Simulation summary

Calculations on the reaction N2H4* + O* → NH2NH* + OH* on Mo(321) with optB88-vdW//rev-vdW-DF2 (remark: not checked against measurements) yield a ΔrE for separately adsorbed species of -0.37 eV.

With r²SCAN+rVV10//rev-vdW-DF2, we obtain for decomposition of adsorbed SiH2OH to adsorbed SiH2 and adsorbed OH on the Ru(0001) surface (remark: not checked against measurements; a bond is so stretched that an adsorbate may be little more than its pieces) a ΔrE for separately adsorbed species of 0.67 eV.